TiNbS2 (space group P-6m2, hexagonal) by phonons alone in PBEsol, at 300 K -> electron mean free path at 300 K 7.1 nm